Simulation summary

LAK on r2SCAN geometries gives a Ga atom (bonded to 4 O at 1.82 to 1.86 Å) in reduced-density amorphous InGaZnO4 (ρ = 4.75 g cm⁻³) (defect-free, melt-quenched sample 7) (remark: such values missed their lab check; a learned potential made the glass; the sign means little, as η is near 1) a C_Q(⁷¹Ga) of -10.0 MHz.